{"formula": "ordered Si0.5Ge0.5", "sg": "Cm, monoclinic", "case": "phosphorus dopant on a silicon site (P_Si) (next to 3 Ge and 1 Si), 1 out of 18", "xc": "AM05", "remark": "doubtful: it includes the strain energy of another functional's geometry", "substitution energy E_sub [eV]": 0.40}
{"formula": "Ti5TaAl6", "sg": "Cmmm", "case": "V substituting for Ti (next to 8 Al, 1 Ta and 3 Ti), 1 in 15", "xc": "r2SCAN+D3(BJ)-ATM", "substitution energy E_sub [eV]": 0.44}
{"formula": "Sr2Zn4GaSn3", "sg": "P-4m2, tetragonal", "case": "antimony dopant on a tin site (Sb_Sn) (4-fold site), 1 out of 12", "xc": "r2SCAN", "substitution energy E_sub [eV]": -0.10}
{"formula": "Hf4Pt3Au", "sg": "Pm", "case": "Ni substituting for Au, 1 in 4", "xc": "PBEsol", "substitution energy E_sub [eV]": 0.08}
{"formula": "Hg4S2SeTe", "sg": "I-42m, tetragonal", "case": "iodine dopant on a tellurium site (I_Te), 1 out of 4", "xc": "BEEF-vdW", "substitution energy E_sub [eV]": -0.39}
{"formula": "monazite-type lanthanum orthoarsenate", "sg": "P21/c, monoclinic", "case": "silicon dopant on an arsenic site (Si_As), 1 out of 4", "xc": "PBEsol", "remark": "doubtful: two programs disagree under PBEsol", "substitution energy E_sub [eV]": -2.17}
{"formula": "ordered BaGa1.5Al0.5", "sg": "Fmmm, orthorhombic", "case": "lanthanum dopant on a barium site (La_Ba) (next to 4 Al and 8 Ga), 1 out of 8", "xc": "PBEsol", "substitution energy E_sub [eV]": -0.32}
{"formula": "Ba3Ga2Si2", "sg": "C2/m, monoclinic", "case": "aluminum dopant on a silicon site (Al_Si), 1 out of 10", "xc": "r2SCAN", "substitution energy E_sub [eV]": 0.73}
{"formula": "InAl3As2Sb2", "sg": "P3m1, trigonal", "case": "germanium dopant on an arsenic site (Ge_As) (next to 4 Al), 1 out of 8", "xc": "HSE06", "remark": "doubtful: it includes the strain energy of another functional's geometry", "substitution energy E_sub [eV]": 1.39}
{"formula": "Pt3Bi4Te2", "sg": "P31m", "case": "Br substituting for Te, 1 in 6", "xc": "PET-OMAD-S (machine-learned potential)", "substitution energy E_sub [eV]": 0.18}
{"formula": "MgCu4In", "sg": "F-43m, cubic", "case": "aluminum dopant on an indium site (Al_In), 1 out of 4", "xc": "PBEsol", "substitution energy E_sub [eV]": -0.08}
{"formula": "La2TaIr3Si4", "sg": "P-4m2, tetragonal", "case": "niobium dopant on a tantalum site (Nb_Ta), 1 out of 4", "xc": "PBEsol", "substitution energy E_sub [eV]": -0.09}
{"formula": "CdSnSCl2", "sg": "Cmcm, orthorhombic", "case": "oxygen dopant on a chlorine site (O_Cl), 1 out of 12", "xc": "LDA", "remark": "doubtful: it includes the strain energy of another functional's geometry", "substitution energy E_sub [eV]": 0.88}
{"formula": "Cd3HgSe2Te2", "sg": "Pm, monoclinic", "case": "antimony dopant on a selenium site (Sb_Se) (next to 3 Cd and 1 Hg), 1 out of 8", "xc": "HSE06", "substitution energy E_sub [eV]": 2.10}
{"formula": "hexagonal tungsten silicide", "case": "erbium dopant on a tungsten site (Er_W), 1 out of 9", "xc": "SevenNet-0 (machine-learned potential)", "substitution energy E_sub [eV]": -0.42}
{"formula": "KNaRu2O6", "sg": "C2/c", "case": "Sr substituting for K, 1 in 4", "xc": "r2SCAN+D3(BJ)", "remark": "not the ground state", "substitution energy E_sub [eV]": -2.35}
{"formula": "Mg2SiO4", "sg": "Fd-3m", "case": "Hf substituting for Mg, 1 in 8", "xc": "PBEsol", "substitution energy E_sub [eV]": 2.91}
{"formula": "In5Ga3PAs7", "sg": "Pmm2", "case": "Zn substituting for Ga (next to 3 As and 1 P), 1 in 6", "xc": "MS-B86bl", "remark": "doubtful: it includes the strain energy of another functional's geometry", "substitution energy E_sub [eV]": 0.69}
{"formula": "LaYAl2", "sg": "Fm-3m, cubic", "case": "lead dopant on an aluminum site (Pb_Al), 1 out of 16", "xc": "HSE06", "remark": "doubtful", "substitution energy E_sub [eV]": -0.02}
{"formula": "SrV4O10", "sg": "P-1, triclinic", "case": "palladium dopant on a vanadium site (Pd_V) (site 2 of 4), 1 out of 8", "xc": "SCAN+rVV10", "remark": "doubtful: it includes the strain energy of another functional's geometry", "substitution energy E_sub [eV]": 7.75}
{"formula": "Ca4In2O", "sg": "I41/amd, tetragonal", "case": "magnesium dopant on a calcium site (Mg_Ca) (13-fold site), 1 out of 16", "xc": "SG4", "remark": "doubtful: it includes the strain energy of another functional's geometry", "substitution energy E_sub [eV]": 0.65}
{"formula": "Cs3PtH5", "sg": "P4/mbm, tetragonal", "case": "gold dopant on a platinum site (Au_Pt), 1 out of 4", "xc": "SevenNet-0+D3(BJ) (machine-learned potential)", "substitution energy E_sub [eV]": 1.35}
{"formula": "Hf4InN3", "sg": "P63/mmc", "case": "C substituting for N (site 2 of 2), 1 in 18", "xc": "SCAN+rVV10", "remark": "doubtful: it includes the strain energy of another functional's geometry", "substitution energy E_sub [eV]": 1.25}
{"formula": "A15 wolfram", "case": "substitutional cadmium atom (Cd_W) (14-fold site), 1 out of 32", "xc": "PBEsol", "substitution energy E_sub [eV]": 2.61}
{"formula": "Cu2ZnSiS4", "sg": "Pmn21", "case": "C substituting for Si, 1 in 4", "xc": "r2SCAN+D4+SOC", "substitution energy E_sub [eV]": 4.20}
{"formula": "RhIn2S4", "sg": "Imma", "case": "P substituting for S (next to 3 In and 1 Rh), 1 in 16", "xc": "PET-OMAD-S (machine-learned potential)", "substitution energy E_sub [eV]": 0.78}
{"formula": "Pt2CuAl", "sg": "Pmmm, orthorhombic", "case": "silver dopant on a copper site (Ag_Cu), 1 out of 8", "xc": "PBEsol", "substitution energy E_sub [eV]": 0.70}
{"formula": "Rb2MgCdF6", "sg": "Fm-3m, cubic", "case": "mercury dopant on a cadmium site (Hg_Cd), 1 out of 4", "xc": "MACE-MPA-0 (machine-learned potential)", "substitution energy E_sub [eV]": 2.39}
{"formula": "Mg5GaSn", "sg": "P4/mmm, tetragonal", "case": "zinc dopant on a gallium site (Zn_Ga), 1 out of 8", "xc": "r2SCAN", "substitution energy E_sub [eV]": 0.33}
{"formula": "Pd7SnSb2", "sg": "Fmmm, orthorhombic", "case": "cadmium dopant on an antimony site (Cd_Sb), 1 out of 6", "xc": "r2SCAN", "substitution energy E_sub [eV]": 0.58}
{"formula": "TaNbAsP", "sg": "P1, triclinic", "case": "silicon dopant on a phosphorus site (Si_P) (next to 2 Nb and 4 Ta), 1 out of 12", "xc": "r2SCAN", "substitution energy E_sub [eV]": 1.61}
{"formula": "Mg3Y3Rh2Zn", "sg": "P31m, trigonal", "case": "hafnium dopant on an yttrium site (Hf_Y), 1 out of 9", "xc": "r2SCAN", "substitution energy E_sub [eV]": 0.61}